First-principles data

hexagonal GaN, platinum interstitial (Ptᵢ), charge +3, spin 1/2, about C1 symmetry, nucleus: Ga with 4 N at 1.82 to 2.08 Å and 1 Pt at 2.40 Å, 2.4 Å from the atom with the most spin / HSE06 hybrid DFT (remark: this charge is never the stable one; the isotropic part lacks core polarization) / isotropic ⁶⁹Ga hyperfine coupling a -32.2 MHz / axial ⁶⁹Ga hyperfine coupling b (A∥ = a + 2b) 1.31 MHz
beta-Ga₂O₃ [C2/m], lithium-for-gallium substitution neighboring a fluorine-for-oxygen substitution (Li_{Ga}–F_{O}), charge +1, spin 1, on the Ga site with 4 O at a mean 1.84 Å and the O site with 3 Ga at a mean 1.91 Å, about Cs symmetry, nucleus: Ga with 4 O at 1.82 to 1.89 Å, 1.89 Å from the atom with the most spin, mean of 2 alike / HSE06 hybrid DFT (remark: the isotropic part lacks core polarization) / isotropic ⁶⁹Ga hyperfine coupling a -39.4 MHz / axial ⁶⁹Ga hyperfine coupling b (A∥ = a + 2b) 0.62 MHz
zinc-blende GaP [F-43m], S on P's site next to a vacancy of Ga, charge 0, spin 1, about C3v symmetry, nucleus: Ga with 4 P at 2.34 to 2.37 Å, 2.34 Å from the atom with the most spin, mean of 3 alike / r²SCAN on HSE06 geometries (remark: the isotropic part lacks core polarization; in a test radical the isotropic part was over 25% off the all-electron value) / isotropic ⁶⁹Ga hyperfine coupling a -21.6 MHz / axial ⁶⁹Ga hyperfine coupling b (A∥ = a + 2b) 0.70 MHz
cubic GaAs, gallium-on-arsenic antisite neighboring a gallium-on-arsenic antisite (Ga_{As}–Ga_{As}), charge -1, spin 1/2, about C1 symmetry, nucleus: Ga with 4 Ga at 2.39 to 2.55 Å, part of the defect and with the most spin / HSE06 hybrid DFT (remark: sensitive to the k-mesh; rough, as it's sensitive to the k-mesh; the isotropic part lacks core polarization) / isotropic ⁶⁹Ga hyperfine coupling a -81.9 MHz / axial ⁶⁹Ga hyperfine coupling b (A∥ = a + 2b) 72.4 MHz